With r²SCAN+rVV10, we obtain for Ba3GeI2 [Fddd] a ΔHf of -1.4 eV/atom.
With DFT (r2SCAN), we obtain for As3Ca2Pd6 [P-62m] a ΔHf of -0.8 eV/atom.
Calculations on PtRhZnZr [I-4m2] with DFT (r2SCAN) yield a ΔHf of -0.9 eV/atom.
Calculations on Ag2Pd9Zr [P4/mmm] with DFT (r2SCAN) yield a ΔHf of -0.3 eV/atom.
Calculations on Br5CoTl3 [I4/mcm] with r²SCAN+U+rVV10 yield a ΔHf of -0.9 eV/atom.
Calculations on S8SrTa4 [C2/m] with DFT (r2SCAN) yield a ΔHf of -1.4 eV/atom.
With DFT (r2SCAN), we obtain for CrCuRh2 [Pmmm] a ΔHf of -0.1 eV/atom.
With DFT (r2SCAN), we obtain for AgCaInMg [F-43m] a ΔHf of -0.3 eV/atom.